First-principles data

At the HSE06-D3(BJ)//r2SCAN+rVV10 with a ωB97M-V cluster correction level, the reaction CH3* + H* → CH4(g) (recombinative desorption) at an atom of a step's edge and the lower terrace's nearest (Si-CH3 and C-H) on otherwise H-covered 4H-SiC(000-1) with bilayer steps (2.62 nm² cell) (remark: r2SCAN+rVV10 missed its lab check on barriers; a state with two lone dangling bonds may have a lower, spin-polarized form) shows an activation barrier of 3.45 eV, a reverse barrier (from the adsorbed products) of 0.20 eV and an overall barrier (largest rise from any state to a later one, desorption included) of 3.45 eV.
According to HSE06-D3(BJ)//r2SCAN+rVV10 with a ωB97M-V cluster correction, the reaction H* + H* → H2(g) (recombinative desorption) at the two atoms of one dimer (Si-H and Si-H) on H-covered Si(001)-2×1, with one Ge atom in the nearest like top site that isn't bonded to the site (2.36 nm² cell) (remark: r2SCAN+rVV10 missed its lab check on barriers) has an activation barrier of 2.86 eV and a reverse barrier (from the adsorbed products) of 0.64 eV.
At the ωB97M-V//r2SCAN+rVV10 level, the reaction Ge2H6(g) + Cl* → GeH3* + GeH3Cl(g) (exchange with a surface group; the two bonds swap partners) at a surface Si atom on Cl-covered Si(001)-2×1 (slab model with a 2.36 nm² lateral cell) (remark: not checked against measurements) shows an activation barrier (from the adsorbed state) of 2.40 eV and a transition-state energy (relative to the separated reactants) of 2.13 eV.
According to r2SCAN+rVV10, the reaction MoO2Cl2 → MoO2Cl* + Cl* at a full inhibitor layer of acetylacetone (enol) (bound by Hacac → C5H7O2* + ½ H2; 3.4 per nm²) on TiN(100) (clean surface) (1.78 nm² of surface per supercell) (remark: not checked against measurements; the adsorbed precursor is ionized, so this holds only at about one per cell) has an activation barrier (from the adsorbed state) of 1.22 eV.
At the r2SCAN+rVV10 level, the reaction MoO2Br* + H2 → MoHOBr(OH)* on a-SiO2 (4.1 OH/nm²) bearing O-MoO2Br* from O-H* + MoO2Br2 → O-MoO2Br* + HBr (1.45 nm² of surface per supercell) (remark: not checked against measurements; a lower path may exist; one patch of a glass that a learned potential made; the slab has a lower form) shows an activation barrier (from the adsorbed state) of 1.43 eV and a transition-state energy (relative to the separated reactants) of 1.30 eV.
At the RPBE//r2SCAN+rVV10 level, the reaction C6H17N2Si* + H2 → SiMe2(NMe2)2 + H* at a full inhibitor layer of bis(dimethylamino)dimethylsilane (bound by SiMe2(NMe2)2 → SiC6H17N2* + ½ H2; 0.7 per nm²) on bare Co(0001) slab (1.47 nm² of surface per supercell) (remark: r2SCAN+rVV10 missed its lab check on layers' densities and losses; a higher saddle may lie on the way; includes a rearrangement of the surface) shows an activation barrier (from the adsorbed state) of 0.52 eV.
According to HSE06-D3(BJ)//r2SCAN+rVV10, the reaction C2H2N3* + H* → triazole at a full inhibitor layer of 1,2,4-triazole (bound by triazole + NH2* → C2H2N3* + NH3; 3.4 per nm²) on a-Si3N4 slab terminated by NH2 (4.3 nm⁻²) and NH (4.3 nm⁻²) (1.16 nm² of surface per supercell) (remark: r2SCAN+rVV10 missed its lab check on layers' densities and losses; a higher saddle may lie on the way; its edge-sharing tetrahedra may be unusually reactive; one patch of a glass that a learned potential made; the slab has a lower form) has an activation barrier of 1.77 eV.
According to RPBE//r2SCAN+rVV10, the reaction HfCl3* → HfCl2* + Cl* (further dissociation; following HfCl4 → HfCl3* + Cl*; the grafted Hf is bonded to two Ge of the surface) on bare Ge(100), with buckled dimers (p(2×2)) (1.28 nm² cell) (remark: not checked against measurements) has an activation barrier of 1.56 eV.
According to r2SCAN+rVV10, the reaction Ga(CH3)3(g) → Ga(CH3)2* + CH3* (dissociative adsorption; Ga(CH3)2 goes to the N atom and CH3 to the Al atom) at two bonded surface atoms (bare Al and bare N) on AlN(10-10) clean surface (slab model with a 1.23 nm² lateral cell) (remark: this method missed its lab check on barriers; no saddle was found) has an activation barrier (from the start of the path) of 0.00 eV.
According to optB88-vdW//r2SCAN+rVV10, the reaction SiMe2(nBu)(NMe2) → SiMe2(nBu)* + NMe2* (SiMe2(nBu)(NMe2) = butyl(dimethylamino)dimethylsilane) on bare Mo(110) slab (1.12 nm² of surface per supercell) (remark: r2SCAN+rVV10 missed its lab check on barriers; crowded by its periodic images) has an activation barrier (from the adsorbed state) of 0.68 eV and a transition-state energy (relative to the separated reactants) of -0.82 eV.
According to ωB97M-V//r2SCAN+rVV10, the reaction HfCp(OMe)3 → Hf(C5H5)(OMe)2* + OMe* (HfCp(OMe)3 = (cyclopentadienyl)trimethoxohafnium) on a-TiO2 with a surface OH coverage of 4.1 per nm² (1.46 nm² of surface per supercell) (remark: r2SCAN+rVV10 missed its lab check on barriers; one patch of a glass that a learned potential made; the saddle may be that of another motion) has an activation barrier (from the adsorbed state) of 0.71 eV and a transition-state energy (relative to the separated reactants) of -1.69 eV.
According to r2SCAN+rVV10, the etch step *WOF2 + *F → WOF3(g) (the W is an adatom, and takes F from the terrace) on W(110) whose terrace holds 3.5 F atoms per nm² (periodic surface cell, 1.13 nm² in area) (remark: not checked against measurements; a higher saddle may lie on the way) has an activation barrier of 0.87 eV and a reverse barrier (from the adsorbed products) of 0.86 eV.
According to ωB97M-V//r2SCAN+rVV10, the reaction O-H* + SiMe2(nBu)(NMe2) → O-SiMe2(nBu)* + HNMe2 (SiMe2(nBu)(NMe2) = butyl(dimethylamino)dimethylsilane) on a-Al2O3 with a surface OH coverage of 7.2 per nm² (2.22 nm² of surface per supercell) (remark: r2SCAN+rVV10 missed its lab check on barriers; a lower path may exist; one patch of a glass that a learned potential made; the slab has a lower form) has an activation barrier (from the adsorbed state) of 1.11 eV and a transition-state energy (relative to the separated reactants) of -0.46 eV.
According to RPBE//r2SCAN+rVV10, the reaction CCTBA → Co2(CO)5(C6H10)* + CO* (CCTBA = dicobalt hexacarbonyl tert-butylacetylene) on bare Ru(0001) slab (1.01 nm² of surface per supercell) (remark: r2SCAN+rVV10 missed its lab check on barriers; a lower path may exist; the adsorbed molecule has a nearly broken bond) has an activation barrier (from the adsorbed state) of 0.32 eV.
At the rev-vdW-DF2//r2SCAN+rVV10 level, the reaction SiH2Cl2(g) → SiHCl2* + H* (dissociative adsorption) at the two atoms of one dimer (bare Ge and bare Ge) on Si0.75Ge0.25 (001) 2x1, clean, fully strained to Si, in-plane strain −1.0% (slab model with a 2.36 nm² lateral cell) (remark: r2SCAN+rVV10 missed its lab check on barriers; one random arrangement of the alloy) shows an activation barrier (from the adsorbed state) of 0.67 eV, a transition-state energy (relative to the separated reactants) of 0.23 eV, a reverse barrier of 1.72 eV and an overall barrier (largest rise from any state to a later one) of 0.67 eV.
According to ωB97M-V//r2SCAN+rVV10, the reaction Ge (adatom) + Ga (top layer) → Ge (top layer) + Ga (adatom) (an adatom's exchange into the top layer) on GaN(11-20) clean surface (slab model with a 1.14 nm² lateral cell) (remark: not checked against measurements) has an activation barrier of 1.32 eV, a reverse barrier of 1.88 eV and an overall barrier (largest rise from any state to a later one) of 1.32 eV.